Calculated properties

Task: estimate the RPBE result for CaHfH6 (space group C2/m).
Answer: volume 8.3 Å³/atom

Task: estimate the DFT (PBEsol) result for KNaCr2Se4 (space group C2/m) (spins alternating (001) planes).
Answer: volume 21.3 Å³/atom